Calculated properties

crystal & system & theory & result \\
\hline
gaseous VI4⁻ & triplet, anion of: vanadium tetraiodide & ωB97X-D3(BJ) & vanadium–iodine distance (centre to ligand) 2.559 Å; minimum I-V-I angle 109 deg; largest angle subtended at V by two I atoms 110 deg \\
gaseous VI2 & name: vanadium diiodide & ωB97X-D3(BJ) & vanadium–iodine distance (centre to ligand) 2.541 Å; angle between two V–I bonds 180 deg \\